Within hybrid DFT (HSE06), Ga on Mg's site next to a vacancy of Mg in MgO (Fm-3m) (charge +1, spin 1, about C2v symmetry, nucleus: Mg with 6 O at 2.04 to 2.15 Å, 2.15 Å from the atom with the most spin, mean of 4 alike) (remark: the isotropic part lacks core polarization) is found to have a ²⁵Mg A-tensor eigenvalue closest to zero of 0.94 MHz, an intermediate-magnitude principal value of the ²⁵Mg hyperfine tensor of 1.23 MHz and a ²⁵Mg principal hyperfine coupling constant of largest magnitude of 1.29 MHz.